Simulation summary

When Au₂AgNa₂KSe₃ (C2/m) is calculated with r2SCANh, the high-frequency relative permittivity is 4.49, the frequency of the lowest Γ-point optical mode is -12 1/cm and the top of the phonon spectrum at Γ with the LO–TO correction applied is 258 1/cm.